Computed values

According to RPBE//rev-vdW-DF2, the reaction Ru(dmbd)(CO)3* → Ru(CO)3* + dmbd* on Ru(0001) precovered with 1.3 dmbd per nm² (1.59 nm² cell, dmbd: 2,3-dimethylbutadiene) (remark: a ligand is bound by another atom than usual; a lower path may have been missed; only an estimate, as no saddle converged) has a forward activation barrier from the adsorbed reactant of 0.54 eV.
According to r²SCAN+rVV10//rev-vdW-DF2, the reaction (Cp)* → CHCHCHCHCH* on Rh(111) precovered with 3.0 I per nm² (1.01 nm² of surface per periodic cell) (remark: the same calculation in rev-vdW-DF2 missed its lab check on clean surfaces' barriers; the slab's lower magnetic state isn't used) has a forward activation barrier from the adsorbed reactant of 1.28 eV, a reverse activation barrier from the adsorbed product of 0.84 eV and a change in transition-state energy from the clean surface, with both energies relative to the gas of 0.28 eV.
At the RPBE//rev-vdW-DF2 level, the surface reaction BBB* → B2* + B* on the Si-terminated PtSi(011) surface (axes b < a < c) (remark: the surface itself rearranges) shows a forward activation barrier from the adsorbed reactant of 0.97 eV.
According to RPBE//rev-vdW-DF2, *SiFCH3 → *SiCH3 + *F on C54-TiSi2(111) (Si-terminated) has a forward activation barrier from the adsorbed reactant of 0.73 eV.
According to optB88-vdW//rev-vdW-DF2, the bond scission of adsorbed NH2NH that gives NHNH* and H* on molybdenum (110) (remark: the same calculation in rev-vdW-DF2 missed its lab check) has a forward activation barrier from the adsorbed reactant of 1.02 eV.
According to rev-vdW-DF2, the reaction Ir(CH3C(O)CC(CH3)O)(CO)2* → Ir(CO)2* + CH3C(O)CC(CH3)O* on Ir(111) (remark: this method missed its lab check) has a forward activation barrier from the adsorbed reactant of 0.43 eV.
According to r²SCAN+rVV10//rev-vdW-DF2, the reaction Si2Cl6* → 2 SiCl3* on Ni/Si-terminated NiSi(111) precovered with 2.6 Si per nm² (1.16 nm² of surface per periodic cell) (remark: the same calculation in rev-vdW-DF2 missed its lab check on clean surfaces' barriers; only an estimate, as no saddle converged) has a forward activation barrier from the adsorbed reactant of 1.37 eV and a saddle-point energy with respect to the gaseous reactant of 0.82 eV.